According to PET-OMAD-S (machine-learned potential), In5N2As2Sb in R3m has a stiffness matrix element C44 of 18.53 GPa, a Voigt-Reuss-Hill Poisson ratio ν_VRH of 0.350, a Vickers hardness (empirical model) of 3.217 GPa, a longitudinal wave velocity of the polycrystalline aggregate of 3.886 km s⁻¹, a S-wave velocity of the polycrystalline material of 1.867 km s⁻¹ and a Debye characteristic temperature from elastic data of 217.4 K.
According to HSE, rutile titanium dioxide in No. 136 has a stiffness matrix element C44 of 132.5 GPa, a Voigt-Reuss-Hill Poisson ratio ν_VRH of 0.277, a longitudinal wave velocity of the polycrystalline aggregate of 9.775 km s⁻¹, a S-wave velocity of the polycrystalline material of 5.431 km s⁻¹ and a Debye characteristic temperature from elastic data of 827.7 K. When TiO2 (P42/mnm) is measured, the C44 is 124.43 GPa (rutile, single crystal, 298 K), the Poisson's ratio is 0.277 (rutile, single crystal, 298 K, Hill average from single-crystal constants, ultrasonic pulse), the longitudinal speed of sound is 9.27 km/s (rutile, polycrystal), the transverse speed of sound is 5.04 km/s (rutile, isotropic polycrystalline average) and the Debye temperature is 726 K (rutile, derived from elastic constants).
At the GGA-PBEsol level, HfTiB4 in I-4m2 shows a stiffness matrix element C44 of 273.4 GPa, a Voigt-Reuss-Hill Poisson ratio ν_VRH of 0.133, a longitudinal wave velocity of the polycrystalline aggregate of 8.588 km s⁻¹, a S-wave velocity of the polycrystalline material of 5.588 km s⁻¹ and a Debye characteristic temperature from elastic data of 875.1 K.
According to PET-MAD-S 1.6 (machine-learned potential), TiMo2 in No. 164 has a stiffness matrix element C44 of 82.91 GPa, a Voigt-Reuss-Hill Poisson ratio ν_VRH of 0.324, a longitudinal wave velocity of the polycrystalline aggregate of 5.688 km s⁻¹, a S-wave velocity of the polycrystalline material of 2.903 km s⁻¹ and a Debye characteristic temperature from elastic data of 386.1 K.
According to MACE-MPA-0 (machine-learned potential), Ir3RhCo4Al8 in No. 123 has a stiffness matrix element C44 of 132.1 GPa, a highest Γ-point phonon frequency of the simulation cell of 409.3 cm^-1, an energy relative to the composition-weighted average of RhCoAl2 and IrCoAl2 in their P4/mmm forms of -3.885 meV/atom, a Voigt-Reuss-Hill Poisson ratio ν_VRH of 0.279, a longitudinal wave velocity of the polycrystalline aggregate of 6.233 km s⁻¹ and a S-wave velocity of the polycrystalline material of 3.451 km s⁻¹.
According to MACE-MPA-0 (machine-learned potential), MgYAu4Zn2 in No. 166 has a stiffness matrix element C44 of 20.46 GPa, a Voigt-Reuss-Hill Poisson ratio ν_VRH of 0.388, a longitudinal wave velocity of the polycrystalline aggregate of 2.885 km s⁻¹, a S-wave velocity of the polycrystalline material of 1.234 km s⁻¹ and a Debye characteristic temperature from elastic data of 156.3 K.
At the SevenNet-l3i5+D3(BJ) (machine-learned potential) level, Na2ZrTeO6 in R-3 shows a stiffness matrix element C44 of 49.39 GPa, a Voigt-Reuss-Hill Poisson ratio ν_VRH of 0.294, a longitudinal wave velocity of the polycrystalline aggregate of 6.660 km s⁻¹, a S-wave velocity of the polycrystalline material of 3.594 km s⁻¹ and a Debye characteristic temperature from elastic data of 518.8 K.
At the PET-OMat-S (machine-learned potential) level, NbV4Fe5 in P4/mmm shows a stiffness matrix element C44 of 79.53 GPa, a Voigt-Reuss-Hill Poisson ratio ν_VRH of 0.338, a longitudinal wave velocity of the polycrystalline aggregate of 6.286 km s⁻¹, a S-wave velocity of the polycrystalline material of 3.108 km s⁻¹ and a Debye characteristic temperature from elastic data of 449.4 K.
At the PET-OMAD-S (machine-learned potential) level, Ba2SrAu6 in No. 191 shows a stiffness matrix element C44 of 18.92 GPa, a Voigt-Reuss-Hill Poisson ratio ν_VRH of 0.347, a longitudinal wave velocity of the polycrystalline aggregate of 2.623 km s⁻¹, a S-wave velocity of the polycrystalline material of 1.268 km s⁻¹ and a Debye characteristic temperature from elastic data of 142.6 K.
At the SevenNet-0 (machine-learned potential) level, Ti2Co3Ge in No. 194 shows a stiffness matrix element C44 of 40.96 GPa, a Voigt-Reuss-Hill Poisson ratio ν_VRH of 0.364, a longitudinal wave velocity of the polycrystalline aggregate of 6.038 km s⁻¹, a S-wave velocity of the polycrystalline material of 2.792 km s⁻¹ and a Debye characteristic temperature from elastic data of 399.4 K.
At the MACE-MPA-0 (machine-learned potential) level, In3GaN4 in No. 121 shows a stiffness matrix element C44 of 80.52 GPa, a Voigt-Reuss-Hill Poisson ratio ν_VRH of 0.308, a Vickers hardness (empirical model) of 8.489 GPa, a longitudinal wave velocity of the polycrystalline aggregate of 5.561 km s⁻¹, a S-wave velocity of the polycrystalline material of 2.929 km s⁻¹ and a Debye characteristic temperature from elastic data of 396.3 K.
According to PET-OMat-S (machine-learned potential), La5As4Bi in No. 166 has a stiffness matrix element C44 of 45.72 GPa, a Voigt-Reuss-Hill Poisson ratio ν_VRH of 0.271, a longitudinal wave velocity of the polycrystalline aggregate of 3.987 km s⁻¹, a S-wave velocity of the polycrystalline material of 2.236 km s⁻¹ and a Debye characteristic temperature from elastic data of 235.8 K.
At the SevenNet-l3i5+D3(BJ) (machine-learned potential) level, RbLiSnBr6 in No. 149 shows a stiffness matrix element C44 of 6.03 GPa, a highest Γ-point phonon frequency of the simulation cell of 256.6 cm^-1, a Voigt-Reuss-Hill Poisson ratio ν_VRH of 0.373, a longitudinal wave velocity of the polycrystalline aggregate of 2.179 km s⁻¹, a S-wave velocity of the polycrystalline material of 0.981 km s⁻¹ and a Debye characteristic temperature from elastic data of 102.1 K.
At the MACE-MPA-0 (machine-learned potential) level, Hf4Ir3Cu in No. 139 shows a stiffness matrix element C44 of 62.08 GPa and a Voigt-Reuss-Hill Poisson ratio ν_VRH of 0.382.
According to PET-OMat-S (machine-learned potential), Zr4GaPN2 in No. 187 has a stiffness matrix element C44 of 110.9 GPa, a Voigt-Reuss-Hill Poisson ratio ν_VRH of 0.244, a longitudinal wave velocity of the polycrystalline aggregate of 6.361 km s⁻¹, a S-wave velocity of the polycrystalline material of 3.699 km s⁻¹ and a Debye characteristic temperature from elastic data of 486.9 K.
According to PET-OMat-S (machine-learned potential), Mg2AgGaSe4 in No. 121 has a stiffness matrix element C44 of 22.27 GPa, a Voigt-Reuss-Hill Poisson ratio ν_VRH of 0.350, a longitudinal wave velocity of the polycrystalline aggregate of 3.966 km s⁻¹, a S-wave velocity of the polycrystalline material of 1.907 km s⁻¹ and a Debye characteristic temperature from elastic data of 214.6 K.